DFT results

Task: estimate the r2SCAN on HSE06 geometries result for the hydrogen-tantalum pair (H<sub>i</sub>–Ta<sub>Hf</sub>) in monoclinic hafnium oxide (+1 charge state, S = 1/2, symmetry close to C1) (remark: this charge is never the stable one).
Answer: integrated spin density summed over all H sites 0.02 electrons, integrated spin density summed over all Hf sites 0.08 electrons, integrated spin density summed over all O sites 0.25 electrons and integrated spin density summed over all Ta sites 0.65 electrons

Task: estimate the HSE06 result for V_O + 2H defect complex in low-density amorphous InGaZnO<sub>4</sub> (4.75 g cm⁻³) (E<sub>F</sub> = E<sub>C</sub>, with ½O<sub>2</sub> and ½H<sub>2</sub> as reference states) (remark: a learned potential made the glass; not checked against measurements).
Answer: formation energy spread (1σ) over sites at charge 0 0.44 eV

Task: estimate the transition-state theory on r2SCAN+rVV10 result for an individual manganese atom adsorbed on the (111) surface of copper under an equibiaxial compressive strain of 3% (remark: not checked against measurements; only a scale, as the barrier is under 3 kT).
Answer: single-path hopping rate in the most favorable direction at 25 °C 6.3e+11 s⁻¹, single-path hopping rate in the most favorable direction at 100 °C 7.5e+11 s⁻¹, single-path hopping rate in the most favorable direction at 250 °C 9.2e+11 s⁻¹ and single-path hopping rate in the most favorable direction at 400 °C 1e+12 s⁻¹

Task: estimate the HSE06 result for N on O's site next to N on O's site in rutile SnO2 (P42/mnm) (charge 0, spin 1, about C2h symmetry, nucleus: O with 3 Sn at 2.06 to 2.08 Å, 2.92 Å from the atom with the most spin, mean of 4 alike).
Answer: p-orbital spin population in the atom's PAW sphere 0.017 electrons

Q: What does RPBE on r2SCAN+rVV10 geometries give for a shorted FeCAP made of (001)-oriented Pca21 Hf<sub>0.5</sub>Zr<sub>0.5</sub>O<sub>2</sub> and W(110) electrodes (8 cation planes thick, ordered alloy, bcc W strained to fit the film, single domain, polarization counted from cubic fluorite, with Sn in place of all the outermost cations at its top interface) (remark: not checked against measurements; an interface reacted)?
A: The Δ[(φ<sub>n</sub>,top + φ<sub>n</sub>,bottom)/2] between polarization states (up − down) is -0.09 eV and the energy per unit area for upward polarization relative to downward is -0.60 J/m2.

Q: What does PBEsol on r2SCAN+rVV10 geometries give for a short-circuited TiN(111)/ZrO<sub>2</sub>(001)/TiN(111) capacitor with a polar Pca2_1 film and Ti-terminated electrodes (8 cation planes thick, rock-salt TiN strained to fit the film, abrupt single-domain model, polarization counted from cubic fluorite, with 1 O removed for each outermost cation at its top interface, polarized toward the top interface) (remark: not checked against measurements; a band edge is near the Fermi level in r2SCAN+rVV10, so carriers may spill into the film; electrons in the film probably pin an interface's barrier; the film became distorted at an interface; a band edge is near the Fermi level in r2SCAN+rVV10, so carriers may spill into the film in the reference capacitor; electrons in the film probably pin an interface's barrier in the reference capacitor)?
A: The change in electron barrier height at the top interface relative to the stoichiometric interface is -0.10 eV.

Task: estimate the PBEsol on HSE06 geometries result for Mg on B's site next to O on N's site in h-BN (P63/mmc) (at the measured lattice, charge -1, spin 1/2, about Cs symmetry, nucleus: N with 2 B at 1.38 to 1.39 Å and 1 Mg at 1.92 Å, 3.93 Å from the atom with the most spin, mean of 2 alike).
Answer: a<sub>iso</sub>(¹⁴N) 1.00 MHz, axial part b of the ¹⁴N hyperfine interaction (A∥ = a<sub>iso</sub> + 2b) 0.19 MHz, e²Qq/h (¹⁴N) -2.91 MHz and spin density integrated over the atom's Voronoi cell 0.002 electrons

Task: estimate the RPBE//rev-vdW-DF2 result for the reaction Ti(CH3)2Cp2* → Ti(CH3)Cp2* + CH3* on Si-terminated C54-TiSi2(111) precovered with 8.8 Cl per nm² (supercell area of 1.82 nm²) (remark: the surface itself rearranges; the layer rearranges into a lower form than its reference; the barrier may be far too high, as the path may not begin at the reactant's lowest pose; counts from the reactant's rearranged layer; the top may be too high, as its layer is in a higher form than the reactant's; may include a further rebuilding of the surface; no saddle, and the path may rise further; the reactant is unbound in this method, so this means little).
Answer: peak energy of the proposed reaction pathway with respect to the adsorbed reactant 0.93 eV